DFT results

According to r2SCAN with HSE06 band edges, BaNi deposited on amorphous SiO$_{2}$ (remark: a learned potential made the glass; doubtful) has an E$_{F}$ − E$_{v}$ at the interface of 6.441 eV.

According to r2SCAN+rVV10 with HSE06 band edges, Fd-3m La$_{2}$Hf$_{2}$O$_{7}$ (110) contacted by Cmcm Pd$_{3}$S (001) (remark: this method failed a lab check: a barrier's change between two metals on one substrate) has an E$_{c}$ − E$_{F}$ at the interface of 2.96 eV and an E$_{F}$ − E$_{v}$ at the interface of 2.95 eV.

At the r2SCAN with HSE06's opening level, amorphous SiO$_{2}$/predominantly crystalline HfO$_{2}$ with an oxide layer of 50% niobium and 50% tungsten (remark: a learned potential made the glass) shows a calculated E$_{g}$(slab) of 3.856 eV.

According to r2SCAN+rVV10 with HSE06 band edges, P6$_{3}$mc AlN (10-10) contacted by Pm-3m MgAu (110) (remark: this method failed a lab check: a barrier's change between two metals on one substrate) has an E$_{c}$ − E$_{F}$ at the interface of 3.05 eV and an E$_{F}$ − E$_{v}$ at the interface of 2.59 eV.

According to HSE06 with spin–orbit coupling, In0.6875Al0.3125As0.1875P0.8125/InP on InP(001) has a ΔE$_{c}$ (second layer relative to the first layer) of -0.327 eV, a ΔE$_{v}$ (first layer relative to the second layer) of 0.014 eV, a calculated E$_{g}$(first layer) of 1.697 eV and a calculated E$_{g}$(second layer) of 1.384 eV.

According to r2SCAN+rVV10 with HSE06 band edges, monolayer GaS on a TiS$_{2}$ electrode (remark: this method failed a lab check: a barrier's change between two contacts, against spectra) has an E$_{c}$ − E$_{F}$ at the interface of 2.275 eV and an E$_{F}$ − E$_{v}$ at the interface of 0.999 eV.

At the HSE06 with spin–orbit coupling level, the Si/Si$_{1-x}$Ge$_{x}$ (x = 0.6875) heterojunction on Si$_{0.4375}$Ge$_{0.5625}$(001) shows a ΔE$_{c}$ (second layer relative to the first layer) of 0.596 eV, a ΔE$_{v}$ (first layer relative to the second layer) of -0.424 eV, a calculated E$_{g}$(first layer) of 0.750 eV and a calculated E$_{g}$(second layer) of 0.922 eV.

According to r²SCAN, crystalline TiC deposited on amorphous Al$_{2}$O$_{3}$, with 2 interfacial O atoms per nm² (remark: a learned potential made the glass; this method failed its lab check) has a WF_eff of 3.562 eV.

At the r2SCAN+rVV10 level, Fm-3m VN (100) deposited on P6$_{3}$/mmc PdTe (10-10) shows a separation work of 0.79 J m-2, a shortest interfacial contact distance of 2.86 angstrom and a Φ(film) − Φ(substrate) of -1.19 eV.

At the r2SCAN+rVV10 level, I41/amd WB(001) on Fm-3m AgBr(100) shows a shortest interfacial contact distance of 2.21 angstrom and a dipole potential step across the interface of -0.31 eV.

At the r2SCAN with HSE06 band edges level, Pt3Ir on amorphous SiO2 (remark: a learned potential made the glass; doubtful) shows an E$_{F}$ − E$_{v}$ at the interface of 4.086 eV.

According to r2SCAN with HSE06 band edges, diamond (100) covered by Pt$_{3}$Si (remark: this method failed its lab check) has an E$_{c}$ − E$_{F}$ at the interface of 4.48 eV and an E$_{F}$ − E$_{v}$ at the interface of 0.81 eV.